Computed values

| formula | space group | case | method | remark | result |
|---|---|---|---|---|---|
| osbornite (TiN) | - | biaxially strained by -2.4% in the (111) plane | WC | - | average DOS within approximately ±0.2 eV of the Fermi level 0.398 states/eV per atom; average v_F 7.282 10⁵ m/s |
| ZrVPb | I4/mmm | on the lattice of ZrVSb | r²SCAN+SOC | - | average DOS within approximately ±0.2 eV of the Fermi level 0.616 states/eV per atom |
| Al5Rh | P-62m, No. 189 | - | DFT-r2SCAN | - | average DOS within approximately ±0.2 eV of the Fermi level 0.531 states/eV per atom; Drude plasma energy ħω_p averaged over directions 5.677 eV; ab-plane unscreened plasma frequency 5.891 eV; direction-averaged ρλ 9.542 10⁻¹⁶ Ω m²; basal-plane ρλ 8.612 10⁻¹⁶ Ω m²; ρλ along the c-axis 12.17 10⁻¹⁶ Ω m² |
| Cu2AgZn3 | P4/mmm, No. 123 | - | DFT-PBEsol | - | average DOS within approximately ±0.2 eV of the Fermi level 0.250 states/eV per atom; Drude plasma energy ħω_p averaged over directions 9.108 eV; ab-plane unscreened plasma frequency 9.253 eV; direction-averaged ρλ 7.770 10⁻¹⁶ Ω m²; basal-plane ρλ 7.337 10⁻¹⁶ Ω m²; ρλ along the c-axis 8.810 10⁻¹⁶ Ω m² |
| ordered Sr0.5Ca0.5Cu | Amm2, No. 38 | - | SCAN | - | average DOS within approximately ±0.2 eV of the Fermi level 0.537 states/eV per atom; average v_F 5.289 10⁵ m/s |
| Ga3Sr2Ge | Pmm2, No. 25 | keeping the Sr2Al3Ge lattice | r²SCAN+D3(BJ) | - | average DOS within approximately ±0.2 eV of the Fermi level 0.280 states/eV per atom |
| Mo3V5 | Pmm2, No. 25 | - | DFT-r2SCAN | - | average DOS within approximately ±0.2 eV of the Fermi level 1.046 states/eV per atom |
| InMg5Si | P4/mmm, No. 123 | - | r²SCAN+D3(BJ) | doubtful: the k-mesh, or the interpolation on it, may be too coarse | average DOS within approximately ±0.2 eV of the Fermi level 0.299 states/eV per atom |